{"compound": "bare TiN(100)", "system": "C atom (bonded to 3 H and C; one of 3 alike) of intact adsorbed GaEt3, coverage 0.86 per nm²", "method": "PBEsol ΔSCF on r2SCAN+rVV10 geometries", "remark": "its lab check passed, but had no case like this; the hole is probably overscreened in this small cell", "C 1s core-level binding energy relative to EF (calibrated against one experimental peak) [eV]": 285.60}
{"compound": "monoclinic ZnGaInO4", "space_group": "P2/m, #10", "system": "point defect Zn_In, Ga and Zn ordered in rows, charge -1, on the In site with 6 O at 2.15 to 2.21 Å, atom: In with 6 O at 2.16 to 2.24 Å, 3.2 Å from the defect", "method": "r2SCAN", "In Bader charge q (ground state) [e]": 1.94, "Δq_Bader(In) relative to the pristine bulk [e]": 0.00}
{"compound": "lone copper adatom on a pseudomorphic Ru monolayer film on Ta(110)", "method": "r2SCAN+rVV10", "remark": "this method missed its lab check on metal adatoms; the slab's magnetism may be an artefact; the clean slab's structure differs between functionals; the added element's arrangement is assumed", "adatom adsorption energy E_ads (gas-phase atom as zero, negative if bound) [eV]": -3.820}
{"compound": "the aqueous equilibrium [Fe(H2O)6]²⁺ + C5H7O2⁻ ⇌ [Fe(C5H7O2)(H2O)4]⁺ + 2 H2O", "system": "ligand, in any protonation state: acetylacetonate", "method": "r2SCAN-D4/SMD//B3LYP-D4 with no outer waters", "remark": "the same calculation in ωB97M-V/SMD missed its lab check; the method's mean absolute error on like measurements is 8.8 log units", "common logarithm of the equilibrium binding constant at 25 °C": 16.9}